DFT results

| compound | space group | system | functional | result |
|---|---|---|---|---|
| tetragonal CrZr2NbN4 | I-4m2 | spin polarisation off | DFT (LDA) | electronic DOS in a window of about ±0.4 eV centered on the Fermi energy 0.726 states/eV per atom |
| hexagonal Co3GeTe2 | P63/mmc | - | r2SCAN+rVV10 | electronic DOS in a window of about ±0.4 eV centered on the Fermi energy 0.942 states/eV per atom; spin polarisation near the Fermi level -45.09 %; highest spin magnetic moment among all atomic sites 0.797 μ_B |
| V2Ir3Zn | P4/mmm | on the lattice of V2Au3Zn | DFT (PBEsol) | electronic DOS in a window of about ±0.4 eV centered on the Fermi energy 0.991 states/eV per atom |
| orthorhombic Ti2RhNiAg2Al2 | F222 | - | DFT (PBEsol) | electronic DOS in a window of about ±0.4 eV centered on the Fermi energy 0.708 states/eV per atom; configurational energy (P-4m2 ordering taken as zero) 79.25 meV/atom |
| orthorhombic HfCuPb | Pnma | - | DFT (r2SCAN) | electronic DOS in a window of about ±0.4 eV centered on the Fermi energy 0.494 states/eV per atom |
| tetragonal Hf3Ru2Ni | P4/mmm | - | hybrid DFT (HSE06) | electronic DOS in a window of about ±0.4 eV centered on the Fermi energy 0.500 states/eV per atom |
| Hf3SnSe7Te | P3m1 | - | DFT (LDA) | electronic DOS in a window of about ±0.4 eV centered on the Fermi energy 0.228 states/eV per atom |
| tetragonal Pb3CdSe4 | I4/mmm | ordered I4mm structure | hybrid DFT (HSE06) | electronic DOS in a window of about ±0.4 eV centered on the Fermi energy 0.025 states/eV per atom |